Computed values

| compound | symmetry | case | functional | remark | result |
|---|---|---|---|---|---|
| 24R-CSi | - | (0001) in-plane biaxial strain of +1%, no out-of-plane cell relaxation | PET-OMat-S (machine-learned potential) | - | energy relative to the unstrained cell 3.677 meV/atom; mean in-plane stress, positive in tension 5.491 GPa |
| AlB2-type B2Hf | No. 191 | uniaxially strained by +3% along [0001] | PET-OMat-S (machine-learned potential) | - | energy relative to the unstrained cell 10.04 meV/atom; uniaxial stress, positive in tension 10.72 GPa |
| orthorhombic ordered Ga0.75Al0.25N | No. 26 | uniaxially strained by -3% along [100] | GFN1-xTB (tight binding) | - | energy relative to the unstrained cell 5.297 meV/atom; uniaxial stress, positive in tension -4.416 GPa |
| rhombohedral AsClMg2 | No. 160 | uniaxially strained by +0.75% along [0001] | PET-OMAD-S+D3(BJ) (machine-learned potential) | doubtful: it relaxed to a cell whose proportions differ from the given one's by over 8% | energy relative to the unstrained cell 0.156 meV/atom; uniaxial stress, positive in tension 0.195 GPa |
| cubic ordered InP0.25As0.75 | No. 215 | uniaxially strained by -0.8% along [111] | PET-OMAD-S (machine-learned potential) | - | energy relative to the unstrained cell 0.489 meV/atom; uniaxial stress, positive in tension -0.711 GPa |
| trigonal Au2O4SnSr | No. 164 | biaxially strained by +1.2% in the (10-10) plane | LDA | - | energy relative to the unstrained cell 2.293 meV/atom; mean in-plane stress, positive in tension 1.833 GPa |
| monoclinic ordered Ge0.5Si2.5N4 | No. 6 | biaxially strained by +1.5% in the (001) plane | PBE | doubtful | energy relative to the unstrained cell 6.368 meV/atom |
| NiAs-type MoN | P63/mmc | -0.5% uniaxial strain along [0001] | MACE-MPA-0 (machine-learned potential) | - | energy relative to the unstrained cell 0.205 meV/atom; uniaxial stress, positive in tension -1.279 GPa |
| monoclinic C4MoZr3 | No. 12 | uniaxially strained by +4.5% along [001] | MACE-MPA-0 (machine-learned potential) | - | energy relative to the unstrained cell 29.43 meV/atom; uniaxial stress, positive in tension 16.14 GPa |
| tetragonal CuGe2SrZn | No. 119 | biaxially strained by -0.75% in the (001) plane | PET-MAD-S 1.6 (machine-learned potential) | - | energy relative to the unstrained cell 0.929 meV/atom; mean in-plane stress, positive in tension -1.026 GPa |
| tetragonal ordered Mg0.5Zn0.5O | No. 115 | applied [100]–[001] shear of +1.5% | PET-OMAD-S (machine-learned potential) | - | energy relative to the unstrained cell 0.548 meV/atom; shear stress 0.983 GPa |
| alpha-CsI3Sn | No. 221 | uniaxially strained by -0.8% along [001] | PBEsol | - | energy relative to the unstrained cell 0.461 meV/atom; uniaxial stress, positive in tension -0.370 GPa |
| trigonal Se | No. 152 | uniaxially strained by +2% along [11-20] | LDA | doubtful: it relaxed to a cell whose proportions differ from the given one's by over 8% | energy relative to the unstrained cell 0.677 meV/atom; uniaxial stress, positive in tension 0.587 GPa |
| orthorhombic BaO3Ti | No. 38 | biaxially strained by -2.4% in the (001) plane | AM05 | - | energy relative to the unstrained cell 16.64 meV/atom; mean in-plane stress, positive in tension -9.021 GPa |
| triclinic C4GeSi6Sn | No. 1 | biaxially strained by +1% in the (001) plane | PET-OMat-S (machine-learned potential) | - | energy relative to the unstrained cell 2.193 meV/atom; mean in-plane stress, positive in tension 2.558 GPa |
| trigonal ordered CdSe0.75Te0.25 | No. 156 | biaxially strained by -1.2% in the (0001) plane | bond-order (force field) | - | energy relative to the unstrained cell 2.243 meV/atom; mean in-plane stress, positive in tension -1.050 GPa |